First-principles data

Crystal  System  Functional  Remark  Initial-state contribution to the O 1s binding energy shift from the average over O atoms in the defect-free film [eV]  O 1s binding energy shift without final-state effects, relative to the same atom in the absence of the defect [eV]
melt-quenched amorphous InGaZnO4 (quench rate 3 K/ps)  O atom (bonded to 2 Ga and 1 Zn; 2.84 Å from the defect) at an O vacancy holding one H (charge +1; as H on metal; the missing O was bonded to 1 In, 1 Ga and 1 Zn; nearest metals Ga at 1.9 Å, Zn at 1.9 Å, In at 2.2 Å, Ga at 3.5 Å and Ga at 3.5 Å)  r2SCAN meta-GGA  not checked against measurements; a learned potential made the glass; without the cell's charged background, about 0.2 eV higher per unit of positive charge; with the core hole its sign may differ  0.28  0.18
a-In-Zn-O (cation ratio In:Zn = 5:1)  O atom (bonded to 3 In and 1 Zn; 1.92 Å from the defect) at an O vacancy (charge +2; the missing O was bonded to 4 In; nearest metals In at 1.8 Å, In at 2.4 Å, In at 2.9 Å, In at 3.0 Å and Zn at 3.2 Å)  r2SCAN meta-GGA  not checked against measurements; a learned potential made the glass; without the cell's charged background, about 0.2 eV higher per unit of positive charge; with the core hole its sign may differ  0.09  0.53
a-In-Ga-O (cation ratio In:Ga = 2:1)  O atom (bonded to 2 In and 2 Ga; 3.26 Å from the defect) at an O vacancy holding one H (charge -1; as H on metal; the missing O was bonded to 4 In; nearest metals In at 2.0 Å, In at 2.2 Å, In at 2.4 Å, In at 2.6 Å and Ga at 3.4 Å)  r2SCAN meta-GGA  not checked against measurements; a learned potential made the glass; it may ionize in a larger cell; metals trap two of the electrons, and in HSE06 such forms are almost never as stable as charge +1; includes a lasting rearrangement of the glass; without the cell's charged background, about 0.2 eV higher per unit of positive charge; with the core hole its sign may differ  0.46  0.47
amorphous In-Ga-Zn oxide (In:Ga:Zn = 1:4:1)  O atom (bonded to 2 Ga and 1 Zn; 3.90 Å from the defect) at an O vacancy holding one H (charge -1; as H on metal; the missing O was bonded to 1 In, 1 Ga and 1 Zn; nearest metals Ga at 1.7 Å, In at 2.0 Å, Zn at 2.2 Å, Ga at 3.2 Å and Ga at 3.7 Å)  r2SCAN meta-GGA  not checked against measurements; a learned potential made the glass; metals trap two of the electrons, and in HSE06 such forms are almost never as stable as charge +1; without the cell's charged background, about 0.2 eV higher per unit of positive charge; with the core hole its sign may differ  -0.41  0.25
am-Ga2O3  O atom (bonded to 2 Ga; to 3 Ga without the defect; 1.44 Å from the defect) at an O vacancy holding two H (charge +2; as one H on metal and a hydroxyl; the missing O was bonded to 3 Ga; nearest metals Ga at 1.8 Å, Ga at 1.8 Å, Ga at 2.3 Å, Ga at 2.9 Å and Ga at 3.3 Å)  r2SCAN meta-GGA  not checked against measurements; a learned potential made the glass; without the cell's charged background, about 0.2 eV higher per unit of positive charge; with the core hole its sign may differ  -0.30  0.22
a-Ga-Zn-O (cation ratio Ga:Zn = 5:1)  O atom (bonded to 3 Ga; to 3 Ga and 1 Zn without the defect; 2.78 Å from the defect) at an O vacancy (charge +2; the missing O was bonded to 3 Ga; nearest metals Ga at 2.0 Å, Ga at 2.1 Å, Ga at 2.7 Å, Ga at 2.7 Å and Zn at 3.2 Å)  r2SCAN meta-GGA  not checked against measurements; a learned potential made the glass; without the cell's charged background, about 0.2 eV higher per unit of positive charge; with the core hole its sign may differ  0.65  0.12
a-InGaZnO (In:Ga:Zn = 3:1:1)  O atom (bonded to 1 In and 3 Zn; 3.20 Å from the defect) at an O vacancy (charge 0; the missing O was bonded to 2 In and 2 Zn; nearest metals Zn at 1.6 Å, Zn at 1.8 Å, In at 1.8 Å, In at 2.5 Å and Zn at 3.7 Å)  r2SCAN meta-GGA  not checked against measurements; a learned potential made the glass; with the core hole its sign may differ  0.51  -0.04
a-InGaZnO (In:Ga:Zn = 1:3:6)  O atom (bonded to 2 Ga and 1 Zn; 2.94 Å from the defect) at an O vacancy with one H 2.3 Å away (charge -1; as H on metal; the missing O was bonded to 1 Ga and 3 Zn; the metals nearest to the vacant site are Ga at 1.5 Å, Zn at 1.7 Å, Zn at 1.7 Å, Zn at 2.6 Å and In at 3.4 Å)  r2SCAN meta-GGA  not checked against measurements; a learned potential made the glass; metals trap two of the electrons, and in HSE06 such forms are almost never as stable as charge +1; without the cell's charged background, about 0.2 eV higher per unit of positive charge; with the core hole its sign may differ  -0.34  -0.15
a-Ga-Zn-O (cation ratio Ga:Zn = 1:5)  O atom (bonded to 1 Ga and 3 Zn; 2.65 Å from the defect) at an O vacancy holding one H (charge +1; as H on metal; the missing O was bonded to 2 Ga and 1 Zn; nearest metals Ga at 1.9 Å, Ga at 2.0 Å, Zn at 2.6 Å, Zn at 3.0 Å and Zn at 3.4 Å)  r2SCAN meta-GGA  not checked against measurements; a learned potential made the glass; without the cell's charged background, about 0.2 eV higher per unit of positive charge; with the core hole its sign may differ  0.87  0.31
a-In-Ga-O (cation ratio In:Ga = 1:2)  O atom (bonded to 1 In and 2 Ga; to 3 Ga without the defect; 3.89 Å from the defect) at an O vacancy (charge 0; the missing O was bonded to 2 In and 1 Ga; nearest metals Ga at 1.6 Å, In at 1.7 Å, In at 2.7 Å, In at 2.9 Å and Ga at 3.4 Å)  r2SCAN meta-GGA  not checked against measurements; a learned potential made the glass; with the core hole its sign may differ  -0.19  -0.09
a-InGaZnO (In:Ga:Zn = 2:1:3)  O atom (bonded to 1 In, 1 Ga and 2 Zn; 2.76 Å from the defect) at an O vacancy holding one H (charge -1; as H on metal; the missing O was bonded to 2 In, 1 Ga and 1 Zn; nearest metals In at 2.0 Å, In at 2.2 Å, Zn at 2.5 Å, Ga at 3.0 Å and Zn at 3.1 Å)  r2SCAN meta-GGA  not checked against measurements; a learned potential made the glass; metals trap two of the electrons, and in HSE06 such forms are almost never as stable as charge +1; without the cell's charged background, about 0.2 eV higher per unit of positive charge; with the core hole its sign may differ  0.18  0.07
a-InGaZnO (In:Ga:Zn = 10:1:1)  O atom (bonded to 4 In; 3.56 Å from the defect) at interstitial H (charge -1; as a hydroxyl; nearest metals In at 2.4 Å, In at 2.7 Å, In at 2.8 Å, Ga at 2.9 Å and In at 3.4 Å)  r2SCAN meta-GGA  not checked against measurements; a learned potential made the glass; the structure isn't a minimum in HSE06; it may ionize in a larger cell; metals trap two of the electrons, and in HSE06 such forms are almost never as stable as charge +1; includes a lasting rearrangement of the glass; without the cell's charged background, about 0.2 eV higher per unit of positive charge; with the core hole its sign may differ  -0.75  -0.07
amorphous In-Ga oxide (In:Ga = 3:1)  O atom (bonded to 4 In; 2.91 Å from the defect) at an O vacancy holding one H (charge +1; as H on metal; the missing O was bonded to 3 In and 1 Ga; nearest metals In at 2.0 Å, In at 2.4 Å, Ga at 2.5 Å, In at 2.6 Å and In at 2.8 Å)  r2SCAN meta-GGA  not checked against measurements; a learned potential made the glass; includes a lasting rearrangement of the glass; without the cell's charged background, about 0.2 eV higher per unit of positive charge; with the core hole its sign may differ  0.09  0.03
a-Ga-Zn-O (cation ratio Ga:Zn = 2:1)  O atom (bonded to 1 Ga and 2 Zn; 2.84 Å from the defect) at interstitial H (charge -1; as H on metal; nearest metals Zn at 1.6 Å, Zn at 1.7 Å, Zn at 2.8 Å, Ga at 3.0 Å and Zn at 3.1 Å)  r2SCAN meta-GGA  not checked against measurements; a learned potential made the glass; usually not the lowest form at this charge; without the cell's charged background, about 0.2 eV higher per unit of positive charge; with the core hole its sign may differ  -0.90  -0.21
a-InGaZnO (In:Ga:Zn = 5:1:3)  O atom (bonded to 4 In; 2.43 Å from the defect) at an O vacancy holding one H (charge -1; as H on metal; the missing O was bonded to 4 In; nearest metals In at 1.8 Å, In at 1.9 Å, In at 2.1 Å, In at 2.8 Å and Ga at 3.7 Å)  r2SCAN meta-GGA  not checked against measurements; a learned potential made the glass; it may ionize in a larger cell; metals trap two of the electrons, and in HSE06 such forms are almost never as stable as charge +1; without the cell's charged background, about 0.2 eV higher per unit of positive charge; with the core hole its sign may differ  -0.03  -0.22
a-InGaZnO (In:Ga:Zn = 4:1:1)  O atom (bonded to 4 In; 3.12 Å from the defect) at an O vacancy with one H 3.5 Å away (charge -1; as H on metal; the missing O was bonded to 2 In and 1 Ga; the metals nearest to the vacant site are In at 1.7 Å, In at 1.8 Å, In at 2.1 Å, In at 3.0 Å and In at 3.6 Å)  r2SCAN meta-GGA  not checked against measurements; a learned potential made the glass; it may ionize in a larger cell; metals trap two of the electrons, and in HSE06 such forms are almost never as stable as charge +1; without the cell's charged background, about 0.2 eV higher per unit of positive charge; with the core hole its sign may differ  0.37  -0.31